| crystal | symmetry | system | theory | remark | result |
|---|---|---|---|---|---|
| Ta2W2CN3 | Cm | - | PBEsol | - | atomic volume 12.4 Å^3/atom |
| CaCdF4 | R-3m | - | PBE | - | atomic volume 13.9 Å^3/atom |
| SnCdSe2 | - | sheet, uniaxial Δa/a0 = +3% at fixed transverse dimensions, with a the shortest lattice vector | PBEsol | - | computed minimum direct band gap 1.545 eV |
| NbW2ReTe8 | Pmm2 | - | rev-vdW-DF2 | - | crystal density 8.924 g/cm^3; mean distance to the closest neighbouring atom 2.738 Å; unit-cell edge length a 3.565 Å; unit cell dimension b 14.13 Å; lattice constant c 6.158 Å; average distance from the Te site to its 3 nearest neighbors 2.750 Å |
| HfCoNi2Si4 | Pm | - | SevenNet-l3i5 (machine-learned potential) | - | bulk modulus B0 168 GPa |
| ordered Cd0.5Mg0.5S0.5Se0.5 | P3m1 | uniaxial strain ε = +1% along [1-100] | CHGNet 0.3.0 (machine-learned potential) | - | strain energy 0.126 meV atom⁻¹; σ (uniaxial, tension positive) 0.167 GPa |
| ordered GeTe0.25Se0.75 | R3m | uniaxial strain ε = +1.2% along [0001] | PET-MAD-S 1.6 (machine-learned potential) | doubtful: it relaxed to a cell whose proportions differ from the given one's by over 8% | atomic volume 25.5 Å^3/atom |
| Ba2TiNbO6 | P4/mmm | uniaxial strain ε = -2% along [100] | PBE | - | atomic volume 13.5 Å^3/atom |